When cubic CsVCl₆ (F4̄3m) is calculated with hybrid DFT (HSE06), the calculated minimum direct energy gap is 2.165 eV. We ran MS-PBEl on trigonal KIrS₂ (P3̄m1) and found that its calculated minimum direct energy gap is 1.677 eV. We ran HISS on a (11-20) film of Ga4BP4Sb (about 8 Å thick (on the ordered crystal's own axes)) and found that its calculated minimum direct energy gap is 1.357 eV. When the (010) facet of monoclinic Sc₂Te₃ (P2₁/m) (film thickness 10.1 Å) is calculated with hybrid DFT (HSE06), the calculated minimum direct energy gap is 1.495 eV. When the (100) surface of NaBeP (P4/nmm) (7.5 Å film) is calculated with N12-SX, the calculated minimum direct energy gap is 1.968 eV. We ran hybrid DFT (HSE06) on the (001) facet of orthorhombic SrTeO₄ (Pbcn) (film thickness 7.6 Å) and found that its calculated minimum direct energy gap is 4.053 eV. When monoclinic HfSnO₄ (P2/c) is calculated with hybrid DFT (HSE06), the calculated minimum direct energy gap is 5.307 eV. When the (100) facet of tetragonal NaAg₂AsO₄ (I4̄2m) (film thickness 7.4 Å) is calculated with r2SCAN+D3(BJ)-ATM, the calculated minimum direct energy gap is 1.006 eV. We ran HISS on the (100) facet of orthorhombic CsCaBr₃ (Cmcm) (film thickness 8.6 Å) and found that its calculated minimum direct energy gap is 4.940 eV. We ran hybrid DFT (HSE06) on the (101̄0) facet of trigonal Cd₆Se₅Te (P31m) (film thickness 13.1 Å) and found that its calculated minimum direct energy gap is 2.129 eV. We ran TASK on a thin film exposing the (010) face of SiS₂ (~12 Å thick) and found that its calculated minimum direct energy gap is 3.504 eV. When the (100) facet of tetragonal K₂CdGeSe₄ (I4̄2m) (film thickness 11.9 Å) is calculated with DFT (r2SCAN), the calculated minimum direct energy gap is 2.363 eV. We ran HSE03 on the (100) surface of GaAl4Sb5 (I-4m2) (4.4 Å film) and found that its calculated minimum direct energy gap is 1.801 eV. When Al0.8Ga0.2Sb (alloy, F-43m) is measured, the band gap is 1.49 eV (300 K, cast ingot, p-type 8.6e17 to 2.8e18 cm-3, optical). We ran HLE16 on the (100) surface of BaSrMgAs2 (Cmc21) (4.5 Å film) and found that its calculated minimum direct energy gap is 1.476 eV. We ran hybrid DFT (HSE06) on a (001) film of ScAlN2 (about 8 Å thick ({100} on the underlying cubic axes), with Ga for the outermost Sc) and found that its calculated minimum direct energy gap is 2.599 eV. When the (112̄0) facet of rhombohedral CsYbS₂ (R3̄m) (film thickness 5.9 Å) is calculated with HSE12s (remark: 4f levels left out), the calculated minimum direct energy gap is 2.744 eV.